DFT (PBEsol) run on cubic NiAl (Pm-3m), randomly distributed substitutional Sn on Al sites, concentration 12% on the aluminum sublattice, 6.1 per 100 sites overall finished: rms displacement u_rms of atoms from their lattice sites = 0.08 Å, maximum principal strain relative to the perfect crystal at equal volume, in any cell, ±2 percentage points = 0.3 %
DFT (PBEsol) run on cubic Ir (Fm-3m), randomly distributed substitutional Pt on Ir sites, c = 5.8/100 per lattice site finished: rms displacement u_rms of atoms from their lattice sites = 0.02 Å, maximum principal strain relative to the perfect crystal at equal volume, in any cell, ±2 percentage points = 0.1 %